Computed values

aqueous-phase Si–O bond scission by HF in the Si model cluster SiH$_2$(SiH$_3$)-OH, extra explicit waters: 3, etchant: 1 M, mechanism: associative / ωB97M-V/SMD//B3LYP-D4 (remark: this method missed its lab check) / electronic energy of the entrance-channel complex relative to the separated-reactant asymptote -28.8 kJ mol⁻¹ / relative electronic energy of TS1 (Si–F formation and 2 H transfers, separated reactants taken as zero) 0.7 kJ mol⁻¹ / ΔE$_{el}$ (separated reactants → INT1 adduct) -0.8 kJ mol⁻¹ / electronic energy of the transition state involving 2 hydrogen transfers (TS2) referenced to the infinitely separated reactants -2.9 kJ mol⁻¹ / electronic energy of the second intermediate (adduct) relative to the isolated reactants -48.4 kJ mol⁻¹ / electronic energy ΔE of the product complex referenced to the free reactants -45.2 kJ mol⁻¹
gas-phase reaction Ir(thd)(cod) + H2 → IrH(cod) + Hthd, cod: 1,5-cyclooctadiene, thd: 2,2,6,6-tetramethyl-3,5-heptanedionato / ωB97M-V (remark: not checked against measurements; the saddle lies below the separated products; oxidative addition wasn't searched) / ΔH‡ (298 K), one step, relative to separated reactants 117.3 kJ mol⁻¹ / activation Gibbs energy ΔG‡ at 298 K and 1 bar for a single step, with separated reactants as the zero of energy 147 kJ mol⁻¹ / activation Gibbs energy ΔG‡ at 500 K and 1 bar for a single step, with separated reactants as the zero of energy 169 kJ mol⁻¹ / activation Gibbs energy ΔG‡ at 700 K and 1 bar for a single step, with separated reactants as the zero of energy 193 kJ mol⁻¹ / Eyring activation entropy of one step at 298 K and 1 bar, with separated reactants as reference -100 J/(mol K)
α-cristobalite SiO2(101) with 4.9 single silanols per nm², reaction O-Zr(C5H5)(NMe2)2* + O3 → O-Zr(NMe2)2(C5H5O3)* (oxidant's insertion; following O-H* + ZrCp(NMe2)3 → O-Zr(C5H5)(NMe2)2* + HNMe2; the grafted Zr is bonded to one O of the surface), 1.63 nm² cell / r2SCAN+rVV10 / Bader partial charge of the reacting zirconium atom at the transition state 2.34 e
the gas-phase ligand exchange Al(CH3)2Cl + SiH2Cl2 → Al(CH3)Cl2 + SiH2ClCH3 / CCSD(T)//ωB97X-D3(BJ) (remark: not checked against measurements) / ΔH$_r$(T = 298 K) -71.3 kJ mol⁻¹
WS$_2$ multilayer made of 4 monolayers ordered AbA, BaB, AcA, CaC from bottom to top, site order: bottom to top, uppercase = anion / r2SCAN+rVV10 (remark: not checked against measurements) / binding energy per pair of adjacent layers 22.48 meV/Å^2 / potential step ΔV (upper minus lower vacuum) -54.8 mV / vertical 2D polarization (up is positive) -0.485 pC/m
orthorhombic (Pca2_1) Hf$_{0.5}$Zr$_{0.5}$O$_2$(111) ferroelectric capacitor with Ru(0001) electrodes at zero bias, 6 cation planes thick, ordered alloy, hcp Ru strained to fit the film, abrupt single-domain model, polarization counted from cubic fluorite, with 1/2 O added and 1/2 H added for each outermost cation at its top interface, polarized toward the top interface, at the interface that the polarization points away from / r2SCAN+rVV10 (remark: not checked against measurements; the film became distorted at an interface) / surface density of contacts between the film's O and the electrode's Ru 11.0 per nm² / min. contact length (film O to electrode Ru) 1.97 Å / avg. contact length, film O to electrode Ru 2.17 Å / surface density of contacts between the film's Zr and the electrode's Ru 17.7 per nm² / min. contact length (film Zr to electrode Ru) 3.00 Å / avg. contact length, film Zr to electrode Ru 3.47 Å
monoclinic As$_2$Se$_3$, Mg substitutional on As, site 4e (3 × Se, mean bond length 2.42 Å) / DD-RSH-CAM / closest magnesium–selenium distance, charge state +3 2.60 Å / Δr(Mg) from the lattice site, q = +3 2.32 Å / closest magnesium–selenium distance, charge state +1 2.56 Å / Δr(Mg) from the lattice site, q = +1 1.44 Å / closest magnesium–selenium distance, charge state -1 2.53 Å / Δr(Mg) from the lattice site, q = -1 0.31 Å
cubic Nb in Im$\bar{3}$m, structure optimized with r2SCAN / r2SCAN+SOC / v$_F$ (Fermi-surface average) 6.92 ×10⁵ m/s
MoOCl3 adsorbed on Si-terminated tetragonal MoSi2(112) / rev-vdW-DF2 (remark: some starts fell apart, so it may be short-lived) / nearest-neighbour Mo_ads–Si_surf distance 2.51 Å / d$_{min}$(Mo_ads-Mo_surf) 3.10 Å / nearest-neighbour Cl_ads–Si_surf distance 2.19 Å / nearest-neighbour O_ads–Si_surf distance 1.66 Å / nearest-neighbour O_ads–Mo_surf distance 2.20 Å / d$_{max}$(Mo-Cl) within the adsorbate 2.68 Å
complex of one oxygen vacancy and 2 fluorine atoms near the a-HfO$_2$/a-In$_2$O$_3$ interface, depth in a-HfO$_2$ = 1.0 Å, relative to interface 1 / HISS (remark: one site in one model; a lower structure may be missing; not checked against measurements) / binding energy of 2 F relative to free atoms (positive = bound), with the Fermi level at the valence band maximum of amorphous In$_2$O$_3$ 4.01 eV / energy released on binding 2 free F atoms, for E$_F$ at mid-gap of amorphous In$_2$O$_3$ 6.97 eV / energy required to remove 2 F as free atoms, with E$_F$ at the CBM of amorphous In$_2$O$_3$ 9.93 eV
an O vacancy in amorphous In-Ga oxide (In:Ga = 3:1), mean over sites / HSE06 (relaxed in HSE06) (remark: a learned potential made the glass; probably too shallow; leaves out levels buried in the valence band, so may be too shallow; some of its traps are shallow in r2SCAN, and may ionise in a larger cell) / E$_d$ − E$_C$ (filled KS defect level), q = 0 -1.11 eV
amorphous In2O3, In atom (bonded to 5 O; 3.16 Å from the defect) at an O vacancy (charge +2; the missing O was bonded to 3 In; nearest metals In at 2.5 Å, In at 2.9 Å, In at 3.2 Å, In at 3.6 Å and In at 3.8 Å) / HSE06 on r2SCAN geometries (remark: such values missed their lab check, which had only other elements; a learned potential made the glass; includes a lasting rearrangement of the glass; the sign means little, as η is near 1) / QCC C_Q for In-115 350 MHz